Calculated properties

| Crystal | Space group | System | Theory | Work function [eV] |
|---|---|---|---|---|
| NiGaGe | F-43m | (110) surface, no spin | r2SCAN meta-GGA | 4.75 |